We ran DFT-HSE06 on a vacant sulfur site (Va$_\text{S}$) in SrAl$_{2}$S$_{4}$ in Fddd (site multiplicity 32, Wyckoff letter h, frac. coords 0.0 0.25 0.67) (remark: further charges may be stable) and found that its transition level above valence band (+2/0) is 2.20 eV, its transition level below conduction band (+2/0) is 2.61 eV, its transition level above valence band (0/-1) is 4.21 eV, its transition level below conduction band (0/-1) is 0.61 eV, its transition level above valence band (-1/-2) is 4.41 eV and its transition level below conduction band (-1/-2) is 0.41 eV.

When a random mixed crystal of MoTe$_{0.515}$S$_{1.485}$ in R3m is calculated with DFT-HSE06, the calculated band gap with spin-orbit coupling is 1.47 eV, the calculated least direct gap is 1.89 eV and the calculated gap bowing is -0.27 eV.